* Sn₃S₂Se₄, isolated sheet, -0.8% equibiaxial in-plane strain: PBEsol+SOC (remark: doubtful) electron affinity 5.08 eV
* melonite (NiTe₂): PBE+D3(BJ) (remark: without LO-TO splitting) top optical phonon 223 cm-1
* Zr4S5Te3 (Pm): LDA calculated band gap 0.00 eV
* Ni₃Pd₃Sn₂ (#6): r²SCAN volume 14.4 Å³/atom
* FeF2 (P42/mnm), +2% uniaxial strain along [110]: GGA-PBEsol (remark: not the ground state; doubtful) lattice constant a 5.052 Å; vs measured: unstrained FeF2 (rutile, P42/mnm): a = 4.697, c = 3.309 Å
* Ag7In3 (P3m1), -2.25% biaxial strain in the (0001) plane, other dimensions held: PBE+D3(BJ) mean distance to the nearest neighbour 2.882 Å, shortest distance from In to its first shell of neighbours 2.924 Å, longest distance from In to its first shell of neighbours 3.036 Å
* Al₃PAsSb (#156): PET-OMAD-S+D3(BJ) (machine-learned potential) (remark: without LO-TO splitting) top optical phonon 431 cm-1
* Ga₂SeS (#186), +2% uniaxial deformation along [11̄00]: PBE+D3(BJ) lattice constant a 3.731 Å, lattice constant c 15.61 Å, density 4.474 g/cm³, mean distance to the nearest neighbour 2.411 Å, shortest distance from Ga to its first shell of neighbours 2.373 Å, longest distance from Ga to its first shell of neighbours 2.464 Å